When perovskite BiRhO3 is calculated with G0W0 from r²SCAN (with r²SCAN's spin-orbit coupling added), the calculated spin-orbit-corrected G0W0 minimum direct gap is 1.45 eV and the calculated energy difference between the lowest direct and fundamental quasiparticle gaps (G₀W₀ including spin–orbit coupling) is 0.26 eV. We ran G0W0 from r²SCAN (with r²SCAN's spin-orbit coupling added) on lithium aluminum diselenide (I-42d) and found that its calculated spin-orbit-corrected G0W0 minimum direct gap is 4.81 eV and its calculated energy difference between the lowest direct and fundamental quasiparticle gaps (G₀W₀ including spin–orbit coupling) is 0.00 eV. When the magnesium cadmium sulfide Mg2CdS3 (Cc) is calculated with G0W0 from r²SCAN (with r²SCAN's spin-orbit coupling added), the calculated spin-orbit-corrected G0W0 minimum direct gap is 4.30 eV and the calculated energy difference between the lowest direct and fundamental quasiparticle gaps (G₀W₀ including spin–orbit coupling) is 0.00 eV. When the calcium oxide CaO3 (Aea2) is calculated with G0W0 from r²SCAN, the calculated spin-orbit-corrected G0W0 minimum direct gap is 6.03 eV and the calculated energy difference between the lowest direct and fundamental quasiparticle gaps (G₀W₀ including spin–orbit coupling) is 0.00 eV. We ran G0W0 from r²SCAN (with r²SCAN's spin-orbit coupling added) on Ag3Sn2Si3P6 (I-43m) and found that its calculated spin-orbit-corrected G0W0 minimum direct gap is 0.60 eV and its calculated energy difference between the lowest direct and fundamental quasiparticle gaps (G₀W₀ including spin–orbit coupling) is 0.04 eV. We ran G0W0 from r²SCAN (with r²SCAN's spin-orbit coupling added) on the rubidium mercury bromide RbHg2Br5 (P2_1/m) and found that its calculated spin-orbit-corrected G0W0 minimum direct gap is 3.87 eV and its calculated energy difference between the lowest direct and fundamental quasiparticle gaps (G₀W₀ including spin–orbit coupling) is 0.00 eV. We ran G0W0 from r²SCAN on VBO4 (I-4) and found that its calculated spin-orbit-corrected G0W0 minimum direct gap is 5.30 eV and its calculated energy difference between the lowest direct and fundamental quasiparticle gaps (G₀W₀ including spin–orbit coupling) is 0.00 eV. We ran G0W0 from r²SCAN (with r²SCAN's spin-orbit coupling added) on tellurium(IV) oxide (P2_12_12_1) and found that its calculated spin-orbit-corrected G0W0 minimum direct gap is 4.73 eV and its calculated energy difference between the lowest direct and fundamental quasiparticle gaps (G₀W₀ including spin–orbit coupling) is 0.12 eV. When Ba3Ti3O6(BO3)2 (P-62m) is calculated with G0W0 from r²SCAN (with r²SCAN's spin-orbit coupling added), the calculated spin-orbit-corrected G0W0 minimum direct gap is 4.68 eV and the calculated energy difference between the lowest direct and fundamental quasiparticle gaps (G₀W₀ including spin–orbit coupling) is 0.56 eV. When trirutile magnesium ditantalate is calculated with G0W0 from r²SCAN (with r²SCAN's spin-orbit coupling added), the calculated spin-orbit-corrected G0W0 minimum direct gap is 4.85 eV and the calculated energy difference between the lowest direct and fundamental quasiparticle gaps (G₀W₀ including spin–orbit coupling) is 0.05 eV. We ran G0W0 from r²SCAN on KScSi2O6 (C2/c) and found that its calculated spin-orbit-corrected G0W0 minimum direct gap is 8.64 eV and its calculated energy difference between the lowest direct and fundamental quasiparticle gaps (G₀W₀ including spin–orbit coupling) is 0.12 eV. When the strontium scandium telluride SrSc2Te4 (Pnma) is calculated with G0W0 from r²SCAN (with r²SCAN's spin-orbit coupling added), the calculated spin-orbit-corrected G0W0 minimum direct gap is 1.30 eV and the calculated energy difference between the lowest direct and fundamental quasiparticle gaps (G₀W₀ including spin–orbit coupling) is 0.00 eV.